| Crystal | Space group | System | Theory | Electron effective mass m* [m_0] |
|---|---|---|---|---|
| ZrSnSe4 | Cmc21, no. 36 | two-dimensional (2D) nanosheet, 1 layer | DFT-LDA | 0.52 |
| KBiSSe | R3m, no. 160 | - | HSE06 hybrid DFT | 0.23 |
| CdZn2SeTe2 | I-4m2, no. 119 | - | HSEsol | 0.10 |
| Ag3AsSe4 | Pmn21 | - | r2SCAN meta-GGA | 0.12 |